First-principles data

ordered Sn0.1Si0.9 (I-4, tetragonal) by HSE -> calculated lowest direct bandgap 1.781 eV
ordered LaSn0.75Ge0.25 (Cm, monoclinic) by GGA-PBEsol -> E_f -0.8 eV atom⁻¹